Computed values

HSE06 hybrid DFT run on MoReS2Se2 (space group P3m1) (remark: doubtful) finished: magnetic moment per atom = 0.0 μ_B/atom
HSEsol run on hexagonal PrH3O3 finished: magnetic moment per atom = 0.3 μ_B/atom
DFT (PBE) run on Mn2 Sb1 Te5 V1, two-dimensional structure, both in-plane lattice constants changed by +2% finished: magnetic moment per atom = 1.3 μ_B/atom
PBE+rVV10L run on Ni (space group Fm-3m) finished: magnetic moment per atom = 0.6 μ_B/atom; vs experiment: saturation moment per atom 0.61 μB (fcc, 0 K)
PBE+U run on F6 Li1 Mn1 Pd1 (space group P42nm, #102) finished: magnetic moment per atom = 0.4 μ_B/atom
DFT (PBE) run on Co1 Cu1 Ni1 Sn1 (space group F-43m, #216) finished: magnetic moment per atom = 0.1 μ_B/atom
DFT (PBEsol) run on Fe1 Nb1 O6 Sr2 (space group P4/mmm, #123), biaxially strained by +4.5% in the (110) plane, cell otherwise fixed finished: magnetic moment per atom = 0.4 μ_B/atom
DFT (PBEsol) run on CoNi2Cu2 (space group R3m), -1.5% biaxial strain in the (0001) plane, other dimensions held finished: magnetic moment per atom = 0.4 μ_B/atom
WC run on Al1 Co1 (space group P63/mmc, #194) finished: magnetic moment per atom = 0.2 μ_B/atom
optB88-vdW run on Ca2 Nb1 O6 Ru1 (space group P4/mmm, #123), pressure: 1.5 GPa finished: magnetic moment per atom = 0.0 μ_B/atom
rev-vdW-DF2 run on FeNbSe4 (space group P2/m), at 1 GPa finished: magnetic moment per atom = 0.1 μ_B/atom
DFT (PBE) run on Bi1 Fe1 Mo1 P1 (space group P3m1, #156), [0001]–[1-100] shear strain: +1.12% finished: magnetic moment per atom = 0.3 μ_B/atom